When Au grown on Pd(100) at 320 K with a deposition rate of 0.05 ML/s is calculated with PBE barriers and bonds in kinetic Monte Carlo, the log10 of the islands per cm² is 12.65 and the seed left bare at 1 ML is 3.57 %.
When Cu/Cu(100) at +2% strain, 560 K and 10 ML/s is calculated with PBE barriers and bonds in kinetic Monte Carlo, the log10 of the islands per cm² is 12.17 and the seed left bare at 1 ML is 2.59 %.
We ran PBE barriers and bonds in kinetic Monte Carlo on Cu deposited at 485 K and 10 ML/s on Pd(100) under −2% strain and found that its log10 of the islands per cm² is 12.59 and its seed left bare at 1 ML is 0.469 %.